Calculations on VWN₂ [Imm2] with GGA-PBE yield a density of states within about 0.4 eV of the Fermi level of 0.488 states/eV per atom.
Calculations on a gold atom occupying a silver lattice site (Au_Ag) (3-fold site) in Ag₅Pb₂O₆ [P-31m] (1 in every 10 substituted) with GGA-PBEsol yield a density of states within about 0.4 eV of the Fermi level of 0.116 states/eV per atom.